First-principles data

compound & symmetry & case & method & remark & result \\
\hline
V4CoNi3Si4 & Pmm2 & at 8 GPa & BEEF-vdW & - & N(E) within ~0.4 eV of E_F 0.644 states/eV per atom \\
ordered Sr1.5Ca0.5Au3Ag & #22 & P = 0.5 GPa & r2SCAN meta-GGA & - & unit cell dimension a 7.613 Å; b 9.508 Å; cell parameter along the c axis 16.36 Å; crystallographic density D_x 9.535 g/cm3; avg. NN distance r_NN 2.899 Å; shortest Ca–neighbor distance in the first coordination shell 3.255 Å \\
TiRh4Zn2Ge & #123 & P4/mmm atomic arrangement with 33% mixed pairs & HISS & - & theoretical bandgap energy 0.0 eV \\
ZrPd & P4/nmm & on the lattice of NbPd & HSE06 hybrid DFT & - & elastic constant C33 324.3 GPa; elastic constant C44 96.50 GPa; Poisson's ratio (Hill) 0.364 \\
Cu5PtNi2 & #139 & - & r2SCAN meta-GGA & - & elastic constant C33 228.8 GPa; elastic constant C44 106.4 GPa; Poisson's ratio (Hill) 0.348; v_L (polycrystal) 4.994 km/s; speed of sound (shear waves, polycrystal) 2.408 km/s; elastic Debye temperature θ_D 355.1 K \\
CuZnO2 & #156 & - & GGA-PBEsol & - & V/N 12 Å³ per atom \\
FePO & P21/c & - & r2SCAN meta-GGA & - & crystallographic density D_x 5.198 g/cm3; avg. NN distance r_NN 1.801 Å; unit cell dimension a 5.179 Å; b 5.076 Å; cell parameter along the c axis 5.123 Å; conventional unit cell angle β 102.7 deg \\
Mg5CoNi2O8 & P4/mmm & - & GGA-PBEsol & not the ground state & V/N 9 Å³ per atom \\
W & Pm-3n & - & HSEsol & - & N(E) within ~0.2 eV of E_F 0.180 states/eV per atom \\
C3H3IO2 & #64 & - & r2SCAN+rVV10 & - & theoretical bandgap energy 2.8 eV \\
C4H10N4Se2 & #2 & P = 4 GPa & r2SCAN+rVV10 & - & hole effective mass m_h* harmonically averaged over directions 1.454 m0 \\
SrAg2GeS2Se2 & #18 & - & PET-OMAD-S (machine-learned potential) & - & G_VRH 15.23 GPa; aggregate Young's modulus Y (VRH) 40.80 GPa; max. Γ phonon freq. (computed cell) 367.9 cm-1; total-energy difference E − E(ordered C2) 2.981 meV atom⁻¹; Poisson's ratio (Hill) 0.339; v_L (polycrystal) 3.424 km/s \\
Hf2CoIr2NiAl2 & #115 & - & r2SCAN meta-GGA & - & E_form -0.9 eV/atom \\
C2N4O4Se3 & #15 & - & HSE06+D3(BJ) & - & theoretical bandgap energy 1.8 eV \\
ordered PbHf0.5Ti0.5O3 & #225 & - & r2SCAN meta-GGA & - & E_form -2.7 eV/atom \\
TeAsI & C2 & - & DFT-LDA & - & hole effective mass m_h* harmonically averaged over directions 0.608 m0 \\
Zr2CoNiBi2 & #115 & - & r2SCAN+rVV10 & - & N(E) within ~0.2 eV of E_F 0.454 states/eV per atom \\
Hf2Cr & C2/m & - & HSE12s & - & N(E) within ~0.2 eV of E_F 0.534 states/eV per atom \\
CsTlCu2I4 & #23 & - & PET-MAD-S 1.6+D3(BJ) (machine-learned potential) & - & E_form -0.8 eV/atom \\
VMnAl2 & #123 & -3% (001) biaxial strain & DFT-LDA & - & orbital part of the moment on the most strongly magnetic element 0.030 Bohr magnetons; energy relative to the unstrained structure 9.473 meV atom⁻¹; half-trace of the in-plane stress tensor (compression negative) -3.763 GPa \\
Cd3Be2STe4 & Cm & +1.5% shear strain between [010] and [100] & GGA-PBEsol & - & electron effective mass 0.14 m0 \\
indium monosulfide & #58 & - & TASK & - & hole effective mass m_h* harmonically averaged over directions 0.777 m0 \\
Hf2ZrVSe8 & #12 & - & BEEF-vdW & - & magnetic moment 0.1 μ_B/atom \\
Li14MnCuO9 & #143 & - & r2SCAN+rVV10 & doubtful: the run may have ended in a false, metastable or unconverged electronic or spin state & magnetic moment 0.2 μ_B/atom \\